First-principles data

Formula	Space group	Method	Remark	ω_max(Γ) [1/cm]
Cd2 S1 Te2 Zn1	C222	DFT-LDA	without LO-TO splitting	258